Computed values

DFT-r2SCAN gives hexagonal ZrNiSn (zirconium nickel stannide) (space group P63mc) a threshold photon energy ħω_ib for interband absorption of 0.52 eV, a solar energy absorption of an opaque layer of 50 %, a visible transmittance T_vis at a film thickness of 10 nm of 21 %, a spectral width of the indefinite-permittivity range of 0.00 eV and an interband ε_2 averaged over 800–2500 nm of 16. r²SCAN+rVV10 predicts that orthorhombic palladium diselenide has a threshold photon energy ħω_ib for interband absorption of 0.77 eV, a solar energy absorption of an opaque layer of 57 %, a visible transmittance T_vis at a film thickness of 10 nm of 30 %, a spectral width of the indefinite-permittivity range of 0.00 eV and an interband ε_2 averaged over 800–2500 nm of 4.4.